First-principles data

monoclinic copper rhenium chloride Cu2ReCl6 in P21/c
functional: r2SCAN+rVV10
calculated E_g: 1.17 eV

monoclinic Ga8Mg7S8Se12Sn in Pm, spin-paired calculation
functional: HSE06+D3
calculated E_g: 0.31 eV

rhombohedral calcium magnesium oxide Ca6MgO7 in R-3m
functional: DFT (r2SCAN)
calculated E_g: 4.25 eV

triclinic lithium niobium oxide LiNb6O12 in P1
functional: hybrid DFT (HSE06)
calculated E_g: 0.00 eV